Relaxed structures from a DFT study of P on C's site at the perfect screw dislocation in SiC (F-43m)

They can include metastable forms and reference structures, such as a clean host or a free molecule. Learned potentials proposed many of the starting structures, and made any amorphous part.

The defect in the dipole's cell (C287PSi288, net moment 0.9 μB), relaxed in r2SCAN:
576
Lattice="16.3671 -15.1168 1.5399 15.8743 15.1168 -1.5401 0 0 12.3218" pbc="T T T"
Si 23.151 7.876 -0.744
C 10.645 7.182 -0.564
C 21.358 7.281 -0.587
Si 10.645 5.3 -0.517
Si 12.426 7.827 -0.461
Si 19.55 10.428 -0.458
C 14.235 4.706 -0.383
C 19.58 4.761 -0.44
Si 16.009 5.357 -0.379
C 16.001 7.243 -0.41
Si 17.779 7.892 -0.439
C 12.424 9.712 -0.43
C 17.771 9.779 -0.397
Si 14.198 10.363 -0.362
Si 14.261 2.821 -0.275
C 14.178 12.248 -0.249
Si 15.941 12.909 -0.219
C 10.921 -0.393 0.047
Si 31.354 0.307 0.025
C 15.887 14.795 -0.021
Si 4.424 0.369 0.07
Si 23.07 0.437 0.069
C 19.767 -2.811 0.305
Si 10.875 -2.28 0.296
C 4.374 2.249 0.299
Si 27.698 2.789 0.333
Si 21.538 -2.163 0.365
C 25.914 2.12 0.426
C 9.127 -2.989 0.525
Si 6.148 2.868 0.504
Si 9.093 -4.815 0.603
C 6.143 4.754 0.583
C 23.404 -5.349 0.667
Si 24.062 5.353 0.7
C 24.064 7.237 0.742
C 7.283 -5.359 0.844
Si 7.939 5.336 0.815
C 7.945 7.225 0.771
Si 25.197 -4.768 0.927
C 22.258 4.791 0.923
Si 9.742 7.818 0.933
C 25.182 -2.852 1.017
Si 22.254 2.936 1.005
Si 20.46 7.913 0.988
C 20.459 9.802 1.037
Si 5.421 -2.135 1.146
C 8.269 -0.461 1.121
C 9.804 2.143 1.073
C 11.553 4.68 1.066
Si 13.331 5.325 1.132
Si 18.681 5.386 1.108
C 13.325 7.21 1.095
C 18.679 7.272 1.083
Si 15.102 7.86 1.131
Si 11.526 10.335 1.098
C 3.65 -2.798 1.204
Si 26.969 -2.263 1.227
C 20.492 2.251 1.209
Si 11.575 2.793 1.176
C 16.907 4.737 1.17
C 15.094 9.745 1.169
Si 16.867 10.397 1.17
C 15.161 2.193 1.302
Si 16.925 2.851 1.276
C 16.841 12.282 1.285
Si 20.476 0.359 1.445
C 26.875 -0.383 1.486
C 18.743 -0.293 1.528
Si 9.945 0.266 1.461
Si 15.218 0.308 1.505
C 13.469 -0.351 1.554
C 5.318 -0.255 1.578
Si 1.757 0.339 1.553
Si 28.673 0.279 1.56
Si 13.515 -2.236 1.746
C 15.415 -12.921 1.754
Si 17.181 -12.266 1.775
C 17.08 -2.834 1.764
Si 18.843 -2.177 1.778
C 28.606 2.162 1.818
Si 3.476 2.875 1.842
C 17.156 -10.378 1.881
Si 13.578 -9.791 1.921
Si 18.932 -9.734 1.942
Si 15.346 -7.257 1.92
C 15.334 -5.37 1.882
Si 17.109 -4.721 1.879
C 11.753 -2.888 1.852
C 11.794 -10.437 1.987
C 13.566 -7.904 1.957
C 18.926 -7.846 1.967
C 20.706 -5.318 2.013
Si 11.762 -4.771 1.959
C 22.505 -2.792 2.046
Si 8.179 -2.248 2.011
Si 9.983 -7.282 2.125
Si 20.709 -7.209 2.062
C 9.984 -5.405 2.124
Si 22.498 -4.698 2.144
Si 6.998 0.444 2.106
C 7.053 2.308 2.097
Si 24.979 2.815 2.113
C 24.979 4.702 2.168
Si 23.153 7.885 2.336
Si 6.376 -4.692 2.446
C 8.86 4.694 2.428
C 26.114 -5.421 2.477
C 6.385 -2.792 2.541
Si 23.098 0.461 2.516
C 23.17 2.327 2.509
Si 8.86 2.803 2.494
Si 21.357 5.404 2.503
C 10.642 7.196 2.515
C 21.36 7.283 2.494
Si 24.302 -2.257 2.589
C 19.579 4.763 2.64
Si 10.648 5.309 2.563
Si 12.425 7.831 2.619
Si 17.777 7.89 2.641
Si 19.548 10.423 2.622
C 27.884 -2.897 2.747
Si 19.589 2.881 2.745
C 14.231 4.701 2.697
Si 16.006 5.355 2.701
C 15.999 7.24 2.67
C 12.419 9.717 2.65
C 17.77 9.776 2.683
Si 14.195 10.365 2.719
Si 2.73 -2.175 2.809
Si 29.648 -2.241 2.848
C 12.479 2.158 2.779
C 17.825 2.227 2.835
Si 14.252 2.814 2.806
C 14.171 12.251 2.832
Si 15.936 12.909 2.863
C 29.604 -0.354 3.044
C 21.422 -0.256 3.015
Si 12.529 0.278 3.042
Si 17.861 0.341 3.033
C 10.728 -0.376 3.132
C 2.634 -0.292 3.059
C 16.118 -0.321 3.072
Si 26.073 0.268 3.143
Si 31.355 0.306 3.086
Si 4.367 0.36 3.142
C 15.876 14.796 3.059
C 18.078 -12.891 3.293
Si 14.507 -12.3 3.328
C 14.416 -2.866 3.301
Si 16.176 -2.207 3.268
C 14.478 -10.411 3.436
Si 16.256 -9.761 3.43
C 18.014 -5.338 3.447
Si 14.437 -4.751 3.414
C 19.766 -2.8 3.385
Si 10.832 -2.251 3.376
Si 21.536 -2.139 3.44
C 4.373 2.251 3.38
Si 27.701 2.798 3.421
C 19.829 -10.357 3.489
C 16.245 -7.873 3.461
Si 12.669 -7.283 3.515
Si 18.024 -7.227 3.49
C 12.664 -5.399 3.485
Si 19.794 -4.694 3.507
C 24.388 -0.458 3.473
C 25.926 2.147 3.526
Si 10.894 -9.802 3.574
Si 21.608 -9.728 3.628
C 10.889 -7.922 3.62
C 21.608 -7.846 3.636
C 9.044 -2.818 3.601
Si 6.137 2.922 3.594
C 23.407 -5.365 3.745
Si 9.063 -4.74 3.681
C 6.139 4.782 3.67
Si 23.402 -7.251 3.795
Si 24.055 5.349 3.778
C 24.061 7.235 3.819
C 7.278 -5.342 3.925
Si 7.942 5.341 3.897
C 7.945 7.227 3.852
Si 25.22 -4.826 3.99
C 22.256 4.771 4.009
Si 9.742 7.818 4.025
C 25.252 -2.994 4.069
Si 22.256 2.892 4.082
C 11.547 4.671 4.147
Si 20.455 7.914 4.067
C 20.452 9.796 4.118
Si 5.423 -2.156 4.224
C 9.785 2.116 4.176
C 16.905 4.737 4.25
Si 13.329 5.321 4.213
Si 18.678 5.386 4.187
C 13.323 7.208 4.175
C 18.676 7.27 4.164
Si 15.101 7.859 4.211
C 15.094 9.745 4.248
Si 11.524 10.333 4.186
Si 16.869 10.398 4.249
C 3.65 -2.808 4.282
Si 27.005 -2.286 4.299
C 20.487 2.254 4.287
Si 11.565 2.779 4.264
C 15.159 2.193 4.378
Si 16.922 2.852 4.353
C 16.844 12.285 4.364
Si 20.516 0.372 4.508
C 13.464 -0.355 4.6
C 27.046 -0.396 4.552
C 5.26 -0.29 4.635
C 18.763 -0.286 4.602
Si 1.756 0.338 4.642
Si 15.21 0.306 4.565
Si 28.745 0.276 4.632
Si 6.979 0.417 4.622
Si 9.899 0.24 4.719
C 15.413 -12.923 4.831
C 17.08 -2.832 4.846
Si 13.51 -2.24 4.813
Si 17.179 -12.269 4.853
C 11.748 -2.895 4.909
Si 18.843 -2.171 4.857
C 28.62 2.161 4.896
Si 3.475 2.874 4.925
C 17.155 -10.381 4.961
Si 13.578 -9.789 5.003
Si 18.93 -9.737 5.021
C 13.567 -7.902 5.04
C 18.923 -7.851 5.046
Si 15.346 -7.256 5.002
C 15.334 -5.369 4.965
Si 11.76 -4.776 5.027
Si 17.108 -4.72 4.961
C 11.798 -10.431 5.071
Si 20.705 -7.219 5.141
C 20.697 -5.331 5.091
C 22.484 -2.827 5.1
Si 9.981 -7.285 5.186
C 9.98 -5.406 5.172
Si 22.485 -4.719 5.212
C 24.382 -0.47 5.162
C 7.043 2.24 5.155
Si 24.959 2.807 5.179
C 24.967 4.698 5.248
Si 8.173 -2.3 5.268
Si 23.15 7.878 5.416
Si 6.365 -4.705 5.535
Si 24.29 -2.309 5.477
C 8.85 4.688 5.508
C 26.112 -5.422 5.575
C 6.367 -2.819 5.643
C 8.262 -0.47 5.608
C 23.152 2.26 5.586
Si 8.84 2.795 5.572
Si 10.645 5.301 5.643
Si 21.35 5.415 5.569
C 10.643 7.184 5.595
C 21.355 7.287 5.57
C 19.576 4.764 5.719
Si 12.426 7.827 5.7
Si 17.779 7.892 5.722
C 12.422 9.712 5.73
Si 19.55 10.428 5.703
C 27.879 -2.9 5.845
Si 19.581 2.882 5.818
C 14.235 4.706 5.779
Si 16.009 5.357 5.783
C 16.001 7.243 5.752
C 17.771 9.779 5.765
Si 14.197 10.362 5.799
Si 2.735 -2.17 5.889
Si 29.646 -2.245 5.936
C 12.498 2.162 5.861
C 17.818 2.226 5.914
Si 14.26 2.821 5.886
C 14.177 12.248 5.911
Si 15.941 12.908 5.942
Si 26.032 0.247 6.032
C 29.611 -0.357 6.141
C 2.663 -0.286 6.144
C 16.097 -0.321 6.146
C 21.355 -0.299 6.097
Si 12.614 0.278 6.121
Si 17.845 0.34 6.097
Si 23.06 0.44 6.071
C 15.886 14.795 6.136
C 10.921 -0.393 6.208
Si 31.357 0.305 6.178
Si 4.424 0.368 6.231
Si 16.168 -2.207 6.346
C 18.076 -12.891 6.374
Si 14.512 -12.296 6.408
C 14.405 -2.862 6.381
C 14.481 -10.41 6.516
Si 16.256 -9.762 6.51
C 16.244 -7.876 6.542
C 18.01 -5.344 6.527
Si 14.431 -4.749 6.494
C 19.759 -2.815 6.464
Si 10.875 -2.28 6.457
Si 21.527 -2.171 6.509
C 4.375 2.249 6.46
Si 27.689 2.784 6.489
C 19.828 -10.358 6.571
Si 12.664 -7.28 6.596
Si 18.022 -7.231 6.569
C 12.655 -5.394 6.565
Si 19.788 -4.706 6.586
C 25.9 2.12 6.58
Si 10.886 -9.8 6.653
Si 21.607 -9.724 6.718
C 10.879 -7.91 6.7
C 21.607 -7.842 6.72
C 9.127 -2.988 6.686
Si 6.148 2.867 6.665
C 6.143 4.753 6.744
C 23.4 -5.358 6.824
Si 9.093 -4.815 6.764
Si 23.403 -7.251 6.876
Si 24.06 5.359 6.857
C 7.944 7.224 6.931
C 24.063 7.241 6.902
C 7.283 -5.358 7.004
Si 7.939 5.335 6.976
Si 25.196 -4.779 7.062
C 25.182 -2.858 7.126
Si 22.237 2.964 7.137
C 22.251 4.81 7.074
Si 9.74 7.819 7.092
Si 20.461 7.913 7.15
C 9.804 2.143 7.235
C 11.553 4.681 7.227
C 18.68 7.272 7.245
C 20.46 9.801 7.198
Si 5.421 -2.135 7.307
C 8.27 -0.461 7.282
Si 11.575 2.794 7.337
C 16.908 4.737 7.332
Si 13.331 5.325 7.294
Si 18.682 5.387 7.27
C 13.324 7.211 7.257
Si 15.101 7.86 7.292
C 15.093 9.745 7.331
Si 11.523 10.337 7.256
Si 16.867 10.397 7.332
C 3.65 -2.799 7.365
Si 26.97 -2.262 7.377
C 20.482 2.253 7.361
Si 16.925 2.851 7.438
C 16.839 12.283 7.447
C 15.162 2.193 7.464
C 26.898 -0.375 7.599
Si 9.946 0.266 7.622
Si 20.43 0.358 7.574
C 13.468 -0.352 7.715
C 5.318 -0.255 7.739
C 18.715 -0.297 7.676
Si 1.757 0.339 7.713
Si 15.217 0.307 7.667
Si 28.699 0.28 7.691
C 15.414 -12.923 7.912
Si 17.18 -12.268 7.935
C 17.075 -2.837 7.924
Si 13.515 -2.236 7.907
Si 18.835 -2.18 7.935
C 17.154 -10.381 8.041
C 15.332 -5.372 8.043
Si 17.106 -4.723 8.04
C 11.753 -2.888 8.013
C 28.608 2.164 7.973
Si 3.476 2.874 8.003
C 11.791 -10.439 8.147
Si 13.576 -9.793 8.08
Si 18.929 -9.738 8.102
C 13.565 -7.905 8.118
C 18.92 -7.852 8.127
Si 15.344 -7.258 8.081
Si 11.763 -4.771 8.12
Si 20.702 -7.221 8.223
C 20.691 -5.335 8.173
C 22.47 -2.84 8.19
Si 8.18 -2.248 8.172
Si 9.983 -7.28 8.285
C 9.984 -5.404 8.284
Si 22.476 -4.735 8.299
Si 6.998 0.444 8.268
C 7.053 2.308 8.258
Si 24.982 2.822 8.253
C 24.979 4.707 8.326
Si 22.94 0.573 8.511
Si 23.154 7.885 8.497
C 26.109 -5.416 8.633
Si 6.376 -4.692 8.608
C 23.15 2.383 8.641
C 8.859 4.695 8.59
C 6.385 -2.792 8.702
Si 24.267 -2.44 8.678
Si 8.86 2.803 8.655
Si 10.647 5.311 8.724
Si 21.358 5.404 8.667
C 10.64 7.201 8.677
C 21.361 7.283 8.657
C 19.582 4.763 8.802
C 16 7.24 8.832
Si 12.424 7.833 8.78
Si 17.778 7.89 8.803
C 12.415 9.721 8.811
C 17.77 9.776 8.845
Si 19.548 10.422 8.783
C 27.879 -2.891 8.904
C 12.48 2.159 8.941
Si 19.591 2.88 8.907
C 14.232 4.702 8.859
Si 16.007 5.354 8.863
Si 14.193 10.367 8.88
Si 2.729 -2.176 8.97
Si 29.649 -2.239 9.007
C 17.828 2.226 8.998
Si 14.253 2.814 8.968
C 14.168 12.255 8.993
Si 15.935 12.911 9.024
C 21.372 -0.256 9.136
C 29.604 -0.35 9.199
C 2.632 -0.292 9.221
C 16.119 -0.322 9.235
Si 12.531 0.278 9.205
Si 17.86 0.34 9.196
Si 31.358 0.308 9.245
C 15.872 14.798 9.223
C 10.729 -0.376 9.294
Si 4.366 0.36 9.304
Si 26.274 0.358 9.255
Si 16.177 -2.208 9.43
C 18.078 -12.891 9.454
Si 14.511 -12.297 9.486
C 14.417 -2.866 9.463
C 19.764 -2.802 9.544
Si 10.833 -2.251 9.537
C 4.372 2.251 9.541
C 14.479 -10.409 9.597
C 19.828 -10.359 9.65
Si 16.256 -9.761 9.59
C 16.244 -7.873 9.622
C 12.665 -5.398 9.645
C 18.012 -5.339 9.608
Si 14.437 -4.75 9.575
Si 21.532 -2.146 9.589
Si 27.724 2.829 9.581
Si 10.895 -9.797 9.732
Si 12.67 -7.281 9.676
Si 18.023 -7.229 9.65
Si 19.791 -4.698 9.669
P 24.342 -0.449 9.721
C 25.951 2.185 9.673
Si 21.608 -9.73 9.789
C 10.889 -7.919 9.78
C 21.606 -7.849 9.797
Si 9.064 -4.74 9.842
C 9.045 -2.818 9.762
Si 6.137 2.922 9.756
C 6.139 4.782 9.831
C 23.404 -5.37 9.907
Si 24.058 5.348 9.94
Si 23.401 -7.257 9.957
C 7.945 7.228 10.016
C 24.062 7.234 9.98
C 7.279 -5.342 10.086
Si 7.942 5.342 10.059
Si 25.224 -4.844 10.163
C 25.249 -3.007 10.246
C 22.261 4.768 10.177
Si 9.742 7.818 10.192
Si 20.457 7.911 10.231
C 9.785 2.116 10.337
Si 22.26 2.889 10.26
C 11.547 4.672 10.307
C 13.322 7.209 10.335
C 18.677 7.269 10.325
C 20.453 9.794 10.28
C 3.65 -2.809 10.444
Si 5.423 -2.157 10.385
Si 11.565 2.779 10.425
C 16.907 4.736 10.412
Si 13.328 5.321 10.373
Si 18.681 5.385 10.351
Si 15.101 7.86 10.371
C 15.093 9.746 10.408
Si 11.523 10.334 10.351
Si 16.868 10.399 10.41
Si 27.012 -2.287 10.461
C 15.162 2.193 10.541
C 20.493 2.252 10.451
Si 16.926 2.851 10.517
C 16.843 12.286 10.524
C 27.069 -0.386 10.731
Si 15.215 0.306 10.73
Si 20.525 0.372 10.675
C 13.468 -0.355 10.763
C 5.26 -0.29 10.796
C 18.771 -0.286 10.766
Si 1.754 0.339 10.804
Si 28.77 0.283 10.805
Si 6.979 0.417 10.784
Si 9.899 0.241 10.88
C 15.415 -12.921 10.99
Si 17.181 -12.267 11.014
C 17.084 -2.83 11.008
Si 13.511 -2.239 10.975
Si 18.848 -2.171 11.021
C 17.156 -10.38 11.121
C 15.336 -5.367 11.126
Si 17.11 -4.718 11.123
C 11.749 -2.894 11.07
C 28.628 2.17 11.057
Si 3.475 2.875 11.087
C 11.807 -10.413 11.231
Si 13.586 -9.779 11.163
Si 18.931 -9.736 11.182
C 13.571 -7.895 11.201
C 18.923 -7.85 11.207
Si 15.349 -7.252 11.163
Si 11.761 -4.775 11.188
Si 9.982 -7.284 11.347
Si 20.706 -7.218 11.302
C 9.981 -5.406 11.334
C 20.698 -5.33 11.251
C 22.491 -2.825 11.27
C 7.043 2.24 11.316
Si 22.486 -4.72 11.376
Si 8.173 -2.3 11.429
Si 24.967 2.808 11.356
C 24.971 4.697 11.411
C 24.413 -0.497 11.559
Si 6.366 -4.706 11.696
Si 24.3 -2.36 11.706
Si 8.839 2.795 11.734
C 8.85 4.688 11.669
Si 21.355 5.406 11.739
C 26.111 -5.421 11.75
C 6.367 -2.82 11.804
C 8.262 -0.471 11.769
C 23.168 2.235 11.763
C 27.877 -2.897 12.009
Si 2.735 -2.17 12.049
C 12.498 2.162 12.021
Si 19.59 2.878 11.987
Si 29.645 -2.242 12.102
C 17.825 2.226 12.078
Si 26.071 0.254 12.249
C 29.607 -0.354 12.321
C 2.663 -0.285 12.305
C 16.108 -0.32 12.311
C 21.375 -0.296 12.271
Si 12.614 0.278 12.282
Si 17.861 0.34 12.268
C 18.076 -12.89 12.536
C 14.408 -2.861 12.542
Si 16.172 -2.205 12.509
Si 14.52 -12.29 12.57
C 14.486 -10.405 12.677
C 19.829 -10.355 12.732
Si 16.26 -9.758 12.671
C 16.248 -7.872 12.703
Si 18.025 -7.227 12.731
C 12.657 -5.392 12.727
C 18.015 -5.34 12.688
Si 14.433 -4.747 12.656
Si 19.794 -4.7 12.749
Si 10.89 -9.796 12.816
Si 12.666 -7.277 12.757
Si 21.608 -9.721 12.879
C 10.88 -7.908 12.862
C 21.609 -7.838 12.881
Si 23.404 -7.243 13.04
